HSE06 on r²SCAN+rVV10 geometries run on free-standing (001) slab of tetragonal (P42/nmc) HfO2 with 6 cation layers, HCl adsorbed on both surfaces at 1 per 25 Å² each, indexed to lattice parameters 3.6, 3.6 and 5.2 Å (remark: not checked against measurements; the film left that phase as it relaxed, and what it became depends on the search; sensitive to the arrangement of H) finished: absolute value of the vacuum-level discontinuity across the film = 0.22 eV
ωB97M-V//ωB97X-D3(BJ) run on reaction RuI(CO)4(g) → RuI(CO)3(g) + CO(g) (remark: not checked against measurements) finished: BDE at 0 K = 0.98 eV
r²SCAN on r²SCAN+rVV10 geometries run on bare (0001)-oriented ruthenium surface, N atom (in C8H24N4Ta; bonded to 2 C and Ta, and to Ru of the surface; N-C 1.46 to 1.47 Å, N-Ta 2.08 Å, N-surface Ru 2.25 Å) of reacted Ta(NMe2)5 (split into C8H24N4Ta (on Ru) and C2H6N (on Ru)), surface coverage 0.99 nm⁻² (remark: other products may be lower) finished: Q_Bader of N (ground state) = -1.21 e, QTAIM charge of N in the presence of the core hole, including the hole's charge = -1.19 e, Bader electrons gained by the adsorbate upon core-hole creation (overestimates the charge transfer) = 0.76
r²SCAN run on reduced-density amorphous InGaZnO4 (ρ = 5.24 g cm⁻³), O atom (bonded to 1 In and 2 Ga; 2.76 Å from the defect) at an O vacancy holding one H (charge -1; as H on metal; the missing O was bonded to 1 In, 1 Ga and 1 Zn; nearest metals Ga at 1.7 Å, Zn at 1.9 Å, Zn at 2.9 Å, In at 3.2 Å and In at 3.6 Å) (remark: not checked against measurements; a learned potential made the glass; it may ionize in a larger cell; metals trap two of the electrons, and in HSE06 such forms are almost never as stable as charge +1; without the cell's charged background, about 0.2 eV higher per unit of positive charge; with the core hole its sign may differ) finished: O 1s BE shift (initial state only) vs. mean O BE of the defect-free film = -0.25 eV, O 1s binding energy shift in the initial-state approximation, relative to the same atom without the defect = -0.33 eV
BEEF-vdW on rescaled rev-vdW-DF2 geometries run on Ru in place of one Si atom in the top plane of the Mo/Si-terminated tetragonal MoSi2(110) surface (remark: the same calculation in rev-vdW-DF2 missed its lab check on pure metals) finished: energy to replace one silicon atom with ruthenium using the elemental solids as reservoirs = 0.10 eV, ΔE_seg (this site minus the equivalent site at 4.5 Å depth) = -3.03 eV
optB88-vdW//r²SCAN+rVV10 run on Cu (111), bare, reaction [C4H4N]* + Hf(NMe2)4 → NMe2* + [C4H4N]Hf(NMe2)3* (Hf(NMe2)4 = tetrakis(dimethylamido)hafnium) at a full inhibitor layer of pyrrole (bound by pyrrole → C4H4N* + ½ H2; 4.0 per nm²), slab cell with a surface area of 1.48 nm² (remark: not checked against measurements; a product has no bond to the surface, and might desorb) finished: ΔE, separated reactants → adsorbed products = -0.48 eV
HSE06 run on F_O defect in a-In-Ga-Zn-O with a cation ratio of In:Ga:Zn = 5:1:6, O site originally coordinated by Ga (1.82 Å) and two In (2.15, 2.16 Å), EF at the CBM, referenced to ½F2 and ½O2 (remark: a learned potential made the glass; not checked against measurements; one site in one model; may include the glass's own relaxation) finished: formation energy at charge +1 = -0.98 eV, formation energy at charge -1 = 1.81 eV
DLPNO-CCSD(T)/CBS//B3LYP-D4 plus ωB97M-V/SMD solvation run on aqueous reaction Si(OH)(CH3)2(OSi(OH)3) + H3PO4 → Si(OH)(CH3)2(OP(O)(OH)2) + Si(OH)4, 1 M undissociated species in pure water, implicit solvent only (remark: checked against only a few measurements) finished: reaction Gibbs energy ΔrG at 25 °C = 1.8 kJ mol⁻¹
LAK on r²SCAN geometries run on amorphous In-Ga-Zn oxide (In:Ga:Zn = 3:1:2), O atom (of a hydroxyl; neighbours Ga at 1.94 Å (which has 5 O), In at 2.26 Å (7 O); H at 0.975 Å; 0.97 Å from the defect) at interstitial H (charge -1; as a hydroxyl; nearest metals Ga at 2.4 Å, In at 2.6 Å, Zn at 2.7 Å, In at 2.7 Å and In at 2.9 Å) (remark: such values missed their lab check; a learned potential made the glass; metals trap two of the electrons, and in HSE06 such forms are almost never as stable as charge +1; includes a lasting rearrangement of the glass) finished: nuclear quadrupole coupling constant C_Q of ¹⁷O = -6.84 MHz, quadrupole asymmetry parameter η = 0.76
r²SCAN+rVV10 run on free-standing (0001) film of 4 cation layers cut from hexagonal (P-3m1) La2O3, +2% biaxially strained bare slab, indexed to a 3.9 × 3.9 × 6.1 Å cell (remark: not checked against measurements; the k-mesh can miss a band edge) finished: average ionization potential of the two surfaces = 5.46 eV, average electron affinity (EA) of the top and bottom surfaces = 1.14 eV, theoretical band gap (counting any surface states) = 4.32 eV
ωB97M-V//ωB97X-D3(BJ) run on gas-phase electron–H3PO3 collision process yielding the PO(OH)2⁺ fragment ion, a neutral H atom and 2 free electrons, parent molecule: phosphonic acid (remark: not checked against measurements) finished: minimum energy thermochemically required for the reaction at 0 K = 11.94 eV
HSE06-D3(BJ)//r²SCAN+rVV10 run on (01-12) face of α-AlF3 after addition of one AlF3 formula unit, ligand transfer F* + SiCl4 → Cl* + SiFCl3, which hands Cl to the added Al atom (originally bonded to 5 F; already with 2 Cl in place of as many F), A = 1.92 nm² per surface cell (remark: r2SCAN+rVV10 missed its lab check on barriers; a higher saddle may lie on the way; other bonds change too; the barrier may be largely the molecule's release from another site) finished: ETS − E_products(ads) = 0.81 eV
HISS run on β-N4Si3, N-site P, N sublattice position coordinated by 3 Si atoms, mean separation 1.73 Å, total spin magnetization 1 μB (charge state +1), 0 μB (charge state 0), metastable state of the 0 defect (remark: one charge is never the lowest (negative U); such values missed their lab check) finished: vertical PL energy, conduction band electron captured by the defect at q = +1 = 3.28 eV, Franck-Condon photoionization energy for electron release from charge 0 = 4.92 eV, vertical transition energy for radiative hole capture, initial charge state 0 = 1.71 eV, optical ionization energy (vertical) for hole detrapping from charge +1 = 3.34 eV
DLPNO-CCSD(T)/CBS//B3LYP-D4 plus ωB97M-V/SMD solvation run on solution-phase reaction H2O2 + GeH(OH)2(GeH3) → H2O + Ge(OH)3(GeH3) (solvent: water), 1 M undissociated species in pure water, implicit solvent only (remark: checked against only a few measurements) finished: reaction Gibbs energy ΔrG at 25 °C = -395.0 kJ mol⁻¹
r²SCAN-D4//PBE0-D3(BJ) run on gas-phase reaction P(OiPr)3 → P(OH)(OiPr)2 + propene (remark: not checked against measurements) finished: one-step enthalpic barrier at 298 K = 212.6 kJ mol⁻¹
r²SCAN run on Mo/MoO2/Mo via interface, bcc (110) on both sides, with ≈7 Å of melt-quenched MoO2, lowest total energy among 3 small samples, stack order bottom → top, close-packed rows aligned parallel (remark: a learned potential made the glass; the film has reacted with the leads) finished: electrons lost per unit area by the lower Mo (Bader analysis, negative if gained) = 4.6 e/nm², net Bader charge of the MoO2 normalised by interface area = -11.5 e/nm², top Mo net Bader charge per unit interface area = 6.9 e/nm²
ωB97M-V//ωB97X-D3(BJ) run on dissociation of rearranged TiH2Cl2⁺ into TiHCl2⁺ and H in the gas phase (remark: not checked against measurements; a ground state's spin is unsure) finished: dissociation energy (T = 0 K) = 3.13 eV
PBE0-D3(BJ)/SMD//B3LYP-D4 with 12 explicit outer waters run on the aqueous equilibrium [Sb(OH)2(H2O)2]⁺ ⇌ [Sb(OH)3] + H2O + H⁺ (remark: the same calculation in ωB97M-V/SMD missed its lab check; the method's mean absolute error on like measurements is 2.2 log units) finished: −log₁₀ Ka (T = 25 °C) = 0.8
CCSD(T)//ωB97X-D3(BJ) run on gas-phase ion-pair formation e⁻ + AsH2(SMe) → AsH2⁺ + SMe⁻ + e⁻ (remark: not checked against measurements) finished: minimum energy thermochemically required for the reaction at 0 K = 9.96 eV
harmonic transition-state theory on rev-vdW-DF2 run on the reaction CH2CH* → C2H2* + H* on Ni/Si-terminated NiSi(010) (axes b < a < c) (remark: this method missed its lab check on barriers) finished: log10(kf/s⁻¹) at 200 °C = 6.1, log10(kf/s⁻¹) at 300 °C = 7.3, log10(kf/s⁻¹) at 400 °C = 8.2, log10 of the reverse reaction rate per site in s⁻¹ at unit coverages and 300 °C = 6.3
LDA run on germanium-alloyed rutile TiO2 containing 1 Ge in place of Ti per 16 formula units, stress-free, space group Fmmm, the ideal rutile cell's axes a ≤ b, single domain at 0 K and fixed strain (remark: the same calculation in r2SCAN+rVV10 missed its lab check; functionals disagree over twofold along one direction; undoped rutile TiO2 comes out much too soft) finished: smallest principal static dielectric constant εs,min = 143, intermediate principal component of the diagonalized static dielectric tensor = 149, maximum static dielectric eigenvalue ε_max = 236
RPBE//rev-vdW-DF2 run on Al-terminated θ-CuAl2(001) with an adlayer of H atoms, lateral cell area: 1.46 nm² (remark: not checked against measurements; the surface itself rearranges) finished: average formation energy per adsorbate with respect to H2 gas, 13.7 adsorbates/nm² = 0.04 eV, average formation energy per adsorbate with respect to H2 gas, 16.4 adsorbates/nm² = 0.05 eV, average formation energy per adsorbate with respect to H2 gas, 24.0 adsorbates/nm² = 0.13 eV
ωB97M-V//ωB97X-D3(BJ) run on gas-phase reaction MoH2F4⁻ → MoH2F3⁻ + F (remark: not checked against measurements) finished: dissociation energy (T = 0 K) = 4.77 eV
ωB97X-D3(BJ) run on gaseous CoClBr⁻, triplet, anion of: bromochlorocobalt finished: stockholder (Hirshfeld) charge on Co = -0.10 e, stockholder (Hirshfeld) charge on Cl = -0.45 e, stockholder (Hirshfeld) charge on Br = -0.46 e, Hirshfeld spin population on the Co atom = 1.93, Hirshfeld spin population on the Cl atom = 0.04, Hirshfeld spin population on the Br atom = 0.03
ωB97X-D3(BJ) run on gaseous ScCl2(SMe)⁺, doublet, cation of: dichloro(methanethiolato)scandium finished: stockholder (Hirshfeld) charge on Sc = 0.82 e, charge on each chlorine atom by Hirshfeld partitioning = -0.13 e, Hirshfeld charge on the methanethiolato ligand = 0.45 e, Hirshfeld spin population on the Sc atom = 0.03, Hirshfeld Nα − Nβ for each Cl atom = 0.01, Hirshfeld spin population on the methanethiolato ligand = 0.95
HSE06 run on single Cl atom adsorbed on a suspended h-BN monolayer (remark: such values missed their lab check) finished: ε(+/0) − Ev = -0.26 eV, vacuum-referenced (+1/0) charge transition level = -6.83 eV, ε(0/-) − Ev = 2.21 eV, vacuum-referenced (0/-1) charge transition level = -4.36 eV
PW6B95-D3(BJ)//ωB97X-D3(BJ) run on Co(TMEDA)Cl2 + BH3 → CoH(TMEDA)Cl + BH2Cl (ligand exchange, gas phase), tmeda: tetramethylethylenediamine (remark: not checked against measurements) finished: ΔH of reaction at 298 K = 83.0 kJ mol⁻¹
LDA run on tetragonal (P42/nmc) ZrO2:Gd with Gd at a cation-site fraction of 6.25% and compensating V_O at an O-site fraction of 1.56%, film constrained in plane to the (001) net of the polar phase, biaxially strained by -1%, own lowest-energy orientation, alloy modeled by one Zr30Gd2O63 SQS (remark: not checked against measurements) finished: orientationally averaged ε∞ = 5.51
scalar-relativistic MP2 run on an isolated pair of neutral Ar and Cr atoms, lowest electronic state found, head-on collision, by centre-of-mass energy (remark: not checked against measurements) finished: turning-point distance for a collision energy of 1 eV = 2.158 Å, turning-point distance for a collision energy of 3 eV = 1.859 Å, turning-point distance for a collision energy of 30 eV = 1.236 Å, turning-point distance for a collision energy of 100 eV = 0.927 Å, turning-point distance for a collision energy of 300 eV = 0.705 Å, turning-point distance for a collision energy of 1000 eV = 0.4778 Å
r²SCAN + T-matrix and Boltzmann transport run on B3 AlP, P-site C, defects of charge -1 at 1 × 10²⁰ cm⁻³, no scattering by free electrons or holes (remark: this method missed its lab check on dopants that give free carriers) finished: mean rate of pure mass-difference scattering of phonons by defects at 1 THz = 0.016 ns⁻¹, mean rate of pure mass-difference scattering of phonons by defects at 1.5 THz = 0.083 ns⁻¹, mean rate of pure mass-difference scattering of phonons by defects at 2 THz = 0.28 ns⁻¹, mean rate of pure mass-difference scattering of phonons by defects at 3 THz = 1.8 ns⁻¹, mean rate of pure mass-difference scattering of phonons by defects at 4 THz = 8.2 ns⁻¹, mean rate of pure mass-difference scattering of phonons by defects at 6 THz = 24 ns⁻¹
harmonic transition-state theory on rev-vdW-DF2 run on the reaction CH2C(C)NH2* → CHC(C)NH2* + H* on Co(0001) (remark: this method missed its lab check on barriers) finished: log10(kf/s⁻¹) at 200 °C = 9.3, log10(kf/s⁻¹) at 300 °C = 10.0, log10(kf/s⁻¹) at 400 °C = 10.5, log10 of the reverse reaction rate per site in s⁻¹ at unit coverages and 300 °C = 8.1
r²SCAN+rVV10 run on interstitial H inside the layer in free-standing monolayer 2H-WSe2 finished: thermodynamically stable charge state with the Fermi level at mid-gap = 1 e